## ZrSn3S8, free-standing 2D crystal
GGA-PBEsol results
E_vac − E_VBM: 6.55 eV

## WMoS4, sheet, +3% uniaxial strain in its plane, at right angles to a shortest lattice vector, other dimensions held
HSE06 hybrid DFT results
E_vac − E_VBM: 6.24 eV

## Mn2AsPS6, free-standing 2D crystal
GGA-PBEsol results
remark: doubtful
E_vac − E_VBM: 4.87 eV

## ZrSSe, free-standing 2D crystal, under an in-plane biaxial strain of +2%
GGA-PBE results
remark: doubtful
E_vac − E_VBM: 6.11 eV

## ThTe2I2, free-standing 2D crystal
HSE06 hybrid DFT results
E_vac − E_VBM: 5.99 eV

## Al5InTe3Se3, free-standing 2D crystal, under an in-plane biaxial strain of +1%
HSE06@PBE results
remark: doubtful
E_vac − E_VBM: 5.71 eV

## Bi2Te2Se, free-standing 2D crystal
PBE0@PBE results
E_vac − E_VBM: 5.98 eV

## PbBi2Se4, free-standing 2D crystal, in-plane uniaxial ε = +3%, ⊥ shortest lattice translation, other dimensions kept constant
WC results
E_vac − E_VBM: 6.06 eV

## HfZrS2Se2, free-standing 2D crystal, under an in-plane biaxial strain of -1%
WC results
E_vac − E_VBM: 5.87 eV

## MnPS3 (manganese thiophosphate), free-standing 2D crystal, under an in-plane biaxial strain of +1.5%
r2SCAN meta-GGA results
E_vac − E_VBM: 5.82 eV

## CdSn3O4, free-standing 2D crystal, constrained to the MgSn3O4 lattice
HSE06@PBE results
remark: doubtful
E_vac − E_VBM: 5.98 eV

## Sn2NBr, sheet, +1.6% uniaxial strain in its plane, at right angles to a shortest lattice vector
PW91 results
E_vac − E_VBM: 5.51 eV